Calculated properties

- zinc-blende GaAs (space group F-43m), O on As's site next to a vacancy of As, net spin 1 μB at charge +1 and 0 μB at charge 0, in a metastable form at charge +1: HSE (remark: one charge is never the lowest (negative U); one vibration describes it poorly; from an extrapolated curve; such values missed their lab check) S_HR in charge state +1, from the geometry of charge state 0 47
- HfZrO4 (space group Pc), Si on Hf's site next to a vacancy of O, on the O site with 2 Hf + 1 Zr neighbours at a mean 2.11 Å, net spin 0 μB at charge 0 and 1 μB at charge -1, in a metastable form at charge 0: HSE (remark: one vibration describes it poorly; such values missed their lab check) S_HR in charge state 0, from the geometry of charge state -1 22, effective vibrational quantum ħΩ at charge 0 along the generalized coordinate Q between charge states 0 and -1 42 meV, S_HR in charge state -1, from the geometry of charge state 0 31, effective vibrational quantum ħΩ at charge -1 along the generalized coordinate Q between charge states 0 and -1 26 meV
- quartz-type germania, magnesium incorporated on the germanium sublattice, total magnetic moment 0 μB for q = 0 and 1 μB for q = -1, metastable configuration at q = 0: HISS (remark: it has rearranged away from the named sites; a lower electronic state was found; one vibration describes it poorly; such values missed their lab check) S_HR in charge state 0, from the geometry of charge state -1 66, effective vibrational quantum ħΩ at charge 0 along the generalized coordinate Q between charge states 0 and -1 47 meV, effective vibrational quantum ħΩ at charge -1 along the generalized coordinate Q between charge states 0 and -1 17 meV
- bixbyite indium(III) oxide (space group Ia-3), hydrogen–oxygen complex (H_i–O_i), total magnetic moment 0 μB for q = +1 and 1 μB for q = 0, metastable configuration at q = +1: HSE (remark: a lower electronic state was found; one charge is never the lowest (negative U); one vibration describes it poorly; from an extrapolated curve; such values missed their lab check) S_HR in charge state 0, from the geometry of charge state +1 120
- 4H-silicon carbide, nitrogen–oxygen complex (N_C–O_C), hk configuration on the C sublattice, M = 0 μB (q = +1) and 1 μB (q = 0), metastable geometry in the +1 charge state: HISS (remark: one charge is never the lowest (negative U); one vibration describes it poorly; such values missed their lab check) S_HR in charge state +1, from the geometry of charge state 0 24, effective vibrational quantum ħΩ at charge +1 along the generalized coordinate Q between charge states +1 and 0 45 meV, effective vibrational quantum ħΩ at charge 0 along the generalized coordinate Q between charge states +1 and 0 38 meV, emission FWHM at 0 K for hole capture in charge state 0 0.37 eV
- alpha-aluminum oxide (space group R-3c), gallium–hydrogen complex (Ga_Al–H_i), total magnetic moment 0 μB for q = +1 and 1 μB for q = 0, metastable configuration at q = +1: HSE (remark: one charge is never the lowest (negative U); one vibration describes it poorly; such values missed their lab check) S_HR in charge state +1, from the geometry of charge state 0 28, effective vibrational quantum ħΩ at charge +1 along the generalized coordinate Q between charge states +1 and 0 161 meV, effective vibrational quantum ħΩ at charge 0 along the generalized coordinate Q between charge states +1 and 0 70 meV
- wurtzite zinc(II) oxide, nitrogen–hydrogen complex (N_O–H_i), total magnetic moment 1 μB for q = +1 and 0 μB for q = 0, metastable configuration at q = 0: HISS (remark: one vibration describes it poorly; such values missed their lab check) S_HR in charge state +1, from the geometry of charge state 0 22, effective vibrational quantum ħΩ at charge +1 along the generalized coordinate Q between charge states +1 and 0 38 meV, S_HR in charge state 0, from the geometry of charge state +1 27, effective vibrational quantum ħΩ at charge 0 along the generalized coordinate Q between charge states +1 and 0 46 meV, free-to-bound emission linewidth at 0 K (electron capture in charge state +1) 0.37 eV
- h-BN (space group P63/mmc), B on N's site, net spin 1 μB at charge -1 and 0 μB at charge -2: HISS (remark: one vibration describes it poorly; such values missed their lab check) S_HR in charge state -1, from the geometry of charge state -2 33, effective vibrational quantum ħΩ at charge -1 along the generalized coordinate Q between charge states -1 and -2 39 meV, S_HR in charge state -2, from the geometry of charge state -1 13, effective vibrational quantum ħΩ at charge -2 along the generalized coordinate Q between charge states -1 and -2 65 meV, emission FWHM at 0 K for hole capture in charge state -2 0.57 eV